Calculations on tetragonal Al10 Ga2 Mg1 Ni1 Sc1 in No. 99 with DFT-PBEsol yield a modulus of elasticity in shear of 53 GPa and a modulus of elasticity in tension of 131 GPa.
Calculations on monoclinic B2 Ba1 C16 in No. 12 with DFT (r2SCAN) yield a bulk modulus of 94 GPa.
With DFT (r2SCAN), we obtain for orthorhombic Al1 As1 Si4 in No. 31 a formation energy from the elements of -0.17 eV atom⁻¹.
Calculations on orthorhombic LaMoO$_{3}$ (lanthanum molybdenum oxide) in No. 62 with r²SCAN+U yield a modulus of elasticity in shear of 69 GPa and a modulus of elasticity in tension of 183 GPa.
Calculations on tetragonal SrRh$_{2}$Si$_{2}$ (strontium rhodium silicide) in No. 139 with DFT (r2SCAN) yield a bulk modulus of 92 GPa.
Calculations on orthorhombic LuCu intermetallic in No. 62 with r²SCAN+rVV10 yield an atomic volume of 19.4 A^3/atom.
With r²SCAN+rVV10, we obtain for monoclinic SrGd$_{2}$ThAs$_{4}$ (strontium gadolinium thorium arsenide) in No. 13 a density of 7.15 g/cm^3, a formation energy with respect to competing phases of 25 meV atom⁻¹ and an atomisation energy per atom of 5.30 eV atom⁻¹.
With DFT-PBEsol, we obtain for BiPd2Sm in Fm-3m, #225 (compare: mixture) (remark: 4f levels left out) a PBEsol equilibrium volume of 20.46 A^3/atom and an energy of formation ΔE$_{f}$ (GGA-PBEsol) of -0.731 eV atom⁻¹.
Calculations on monoclinic LaBiO$_{4}$ (lanthanum bismuth oxide) in No. 15 (temperature: 300) with hybrid DFT (HSE06) yield a κ$_{L}$,c (300 K, BTE, HSE06) of 2.69 W m⁻¹ K⁻¹.
Calculations on cubic Ba4 O12 Te1 Zr3 in No. 229 with DFT (r2SCAN) yield a formation energy from the elements of -3.14 eV atom⁻¹.
Calculations on alpha-germanium telluride in No. 160 (temperature: 900, bands: hse06, carriers: electrons, doping: 19) with perturbation theory (r²SCAN) yield an ion-clamped dielectric constant passed to AMSET of 31.2.
With r²SCANh, we obtain for monoclinic In$_{14}$O$_{15}$ (indium oxide) in No. 8 a density of 5.94 g/cm^3 and a formation energy with respect to competing phases of 50 meV atom⁻¹.